First-principles data

According to HSE06-D3(BJ)//r2SCAN+rVV10, the etch step (*O)SiF3 + H2O(g) → *OH + SiF3(OH)(g) (H2O breaking the last Si-O back bond; once the site has reacted with 2 HF) on amorphous SiO₂ surface bearing 4.1 OH per square nanometre (initial first coordination shell of one Si: F at 1.56, 1.57, 1.57 Å and O at 1.60 Å, in-plane cell area 1.45 nm²) (remark: not checked against measurements; one patch of a glass that a learned potential made; one site of one small amorphous model; the surface is metastable, as it has a lower form) has an E_ads of the reactant prior to reaction (more negative = stronger binding) of -0.50 eV, an energy of reaction between the separated reactants and the separated products of 0.36 eV, an overall reaction energy at the most favorable site found, separated reactants to separated products of 0.17 eV and an energy change from the separated reactants to the products as adsorbed, desorption not included of -0.33 eV. At the RPBE//r2SCAN+rVV10 level, the etch step (*Si)3Si• + CH3Cl(g) → (*Si)3SiCl + CH3(g) (the dangling bond taking Cl from CH3Cl) on Si(111) with every top Si atom bearing a single F (surface unit cell of 1.15 nm²) (remark: not checked against measurements) shows an E_ads of the reactant prior to reaction (more negative = stronger binding) of 0.04 eV, an energy of reaction between the separated reactants and the separated products of -0.17 eV, an energy change from the separated reactants to the products as adsorbed, desorption not included of -0.16 eV and a product desorption energy of -0.01 eV. At the rev-vdW-DF2//r2SCAN+rVV10 level, the reaction BH3(g) → BH2* + H* (dissociative adsorption) at the two atoms of one dimer (bare Ge and bare Ge) on otherwise H-terminated Si(001)-(2×1) (surface cell area 2.36 nm²) (remark: not checked against measurements) shows an adsorption energy before reaction, E(adsorbed) − E(separated) of -1.37 eV and an energy change on going from the separated reactants to the product of -1.56 eV.